Calculated properties

Task: estimate the PET-MAD-S 1.6 (machine-learned potential) result for ordered CuBS0.5Te1.5 (space group C2).
Answer: volume 20 Å³ per atom

Task: estimate the PBEsol result for LuZr2N3 (space group I4/mmm).
Answer: formation energy -1.9 eV per atom

Q: What does HSE06 give for MgY2Rh (space group P4/mmm)?
A: The lowest optical phonon at the zone centre (negative if imaginary) is 83.91 cm⁻¹.

Q: What does PBEsol give for IrCuAl4 (space group R-3m)?
A: The resistivity times mean free path, ρλ (in the basal plane) is 10.10 10⁻¹⁶ Ω m², the resistivity times mean free path, ρλ (along c) is 14.32 10⁻¹⁶ Ω m², the Poisson's ratio (Hill average) is 0.323, the longitudinal speed of sound in a polycrystal is 5.414 km/s, the transverse speed of sound in a polycrystal is 2.766 km/s and the elastic Debye temperature is 364.2 K.

Q: What does optB88-vdW give for Ta6O (space group C2/m) (biaxially strained by -1.2% in the (001) plane)?
A: The density of states within about 0.2 eV of the Fermi level is 0.544 states/eV per atom.

Task: estimate the PET-MAD-S 1.6 (machine-learned potential) result for In2Al2NP3 (space group P3m1) (remark: without LO-TO splitting).
Answer: highest zone-center phonon frequency 540 cm⁻¹

Task: estimate the PBEsol result for BaCuAs2 (space group Cmcm) (-1.5% biaxial strain in the (001) plane).
Answer: density of states within about 0.2 eV of the Fermi level 0.338 states/eV per atom, energy relative to the unstrained cell 4.106 meV/atom and mean in-plane stress, positive in tension -2.033 GPa

Q: What does r2SCAN give for Nb2Ni (space group P63/mmc)?
A: The volume is 16 Å³ per atom.